DFT results

crystal & case & method & remark & result \\
\hline
CH$_{3}$C(C)CH$_{2}$/Ru(10-15) & - & rev-vdW-DF2 & - & net charge of the adsorbed species by Bader analysis -0.67 e; adsorption-induced work function change at a coverage of one adsorbate per 1.35 nm² -0.40 eV; maximum harmonic vibrational wavenumber of the adsorbate 3047 cm-1 \\
Al(CH3CH(CH2)CH3)3Br adsorbed on Al-terminated γ-TiAl(110) & - & rev-vdW-DF2 & - & net charge of the adsorbed species by Bader analysis -0.95 e; adsorption-induced work function change at a coverage of one adsorbate per 1.83 nm² 0.31 eV; maximum harmonic vibrational wavenumber of the adsorbate 3002 cm-1 \\
Ru(Me-amd) adsorbed on Ru/Si-terminated CsCl-type RuSi(110) & Me-amd: N,N'-dimethylacetamidinate & rev-vdW-DF2 & - & net charge of the adsorbed species by Bader analysis -0.20 e; adsorption-induced work function change at a coverage of one adsorbate per 0.97 nm² -1.08 eV; maximum harmonic vibrational wavenumber of the adsorbate 3050 cm-1 \\
N,N'-diisopropylformamidine adsorbed on α-cristobalite SiO2(101) with 4.9 single silanols per nm² & non-dissociative adsorption, θ = 0.61 nm⁻² & r2SCAN+rVV10 & - & net charge of the adsorbed species by Bader partitioning 0.12 e; vacuum level shift upon adsorption -0.34 eV \\
atomic N adsorbed on Si(111), with one Cl on each top Si atom & coverage of 0.87 nm⁻² & r2SCAN+rVV10 & a bond of the surface opens; some Bader basins are ill defined & net charge of the adsorbed species by Bader partitioning -2.40 e \\
SiMe2(NMe2)2 adsorbed on bare Si0.5Ge0.5(100), with buckled dimers (p(2×2)) & coverage 0.82 per nm², intact & r2SCAN+rVV10 & one random arrangement of the alloy; at best metastable, as a reacted form is lower in r2SCAN+rVV10 & net charge of the adsorbed species by Bader partitioning -0.06 e; vacuum level shift upon adsorption -1.47 eV \\
PF$_{3}$/CoSi(100) adsorption system (Co/Si-terminated, precovered with 15.4 Si atoms nm⁻²) & A = 1.56 nm² & rev-vdW-DF2 & the layer is metastable & net charge of the adsorbed species by Bader analysis -0.08 e; ΔΦ (after minus before adsorption) 0.30 eV; maximum harmonic vibrational wavenumber of the adsorbate 795 cm-1 \\
H$_{2}$O on clean monoclinic HfO$_{2}$(-111) & non-dissociative adsorption, θ = 0.76 nm⁻² & r2SCAN+rVV10 & at best metastable, as a reacted form is lower in r2SCAN+rVV10 & net charge of the adsorbed species by Bader partitioning -0.01 e; vacuum level shift upon adsorption -0.20 eV \\
AlMe3 adsorbed on amorphous Si2N2O with 1.7 NH2, 3.4 OH and 3.4 NH per nm² & non-dissociative adsorption, θ = 0.85 nm⁻² & r2SCAN+rVV10 & one small patch, and a learned potential made the glass; the surface is metastable, as it has a lower form & net charge of the adsorbed species by Bader partitioning 0.05 e; vacuum level shift upon adsorption 0.63 eV \\
Ti(CH$_{3}$CH(CH$_{3}$)O)(NH$_{3}$) surface species on the N/Ti-terminated (100) facet of TiN & - & rev-vdW-DF2 & - & net charge of the adsorbed species by Bader analysis 0.37 e; adsorption-induced work function change at a coverage of one adsorbate per 1.07 nm² -0.88 eV; maximum harmonic vibrational wavenumber of the adsorbate 3358 cm-1 \\
Hf(NEt2)4 adsorbed on bare Mo(110) & non-dissociative adsorption, θ = 0.65 nm⁻² & r2SCAN+rVV10 & - & net charge of the adsorbed species by Bader partitioning -0.48 e; change in surface work function due to the adsorbate -1.68 eV \\
AlH(CF3COCHCOCF3) adsorbate on the (111) facet of Rh & hfac: hexafluoroacetylacetonate & rev-vdW-DF2 & - & net charge of the adsorbed species by Bader analysis 0.17 e; adsorption-induced work function change at a coverage of one adsorbate per 1.57 nm² 0.06 eV; maximum harmonic vibrational wavenumber of the adsorbate 3039 cm-1 \\
AlMe3 adsorbed on GaN(0001), with three Cl for every four top Ga atoms & non-dissociative adsorption, θ = 0.95 nm⁻² & r2SCAN+rVV10 & the slab has an unscreened polarization field; at best metastable, as a reacted form is lower in r2SCAN+rVV10; a bond of the surface opens & net charge of the adsorbed species by Bader partitioning 0.38 e; vacuum level shift upon adsorption -0.25 eV \\
TiBr$_{2}$ on the Si/Ti-terminated C54 TiSi$_{2}$(131) surface (a < b < c setting) & - & rev-vdW-DF2 & - & net charge of the adsorbed species by Bader analysis 0.05 e; adsorption-induced work function change at a coverage of one adsorbate per 1.11 nm² 0.11 eV; maximum harmonic vibrational wavenumber of the adsorbate 286 cm-1 \\
HCHO adsorbed on bare anatase TiO2(101) & coverage 0.86 per nm², intact & r2SCAN+rVV10 & - & net charge of the adsorbed species by Bader partitioning 0.11 e; vacuum level shift upon adsorption -0.17 eV \\
Si(CH3)2(OC(CH3)(CHC(CH3)(O))) adsorbed on Ni(111) & - & rev-vdW-DF2 & - & net charge of the adsorbed species by Bader analysis -0.31 e; adsorption-induced work function change at a coverage of one adsorbate per 1.32 nm² -0.81 eV; maximum harmonic vibrational wavenumber of the adsorbate 3079 cm-1 \\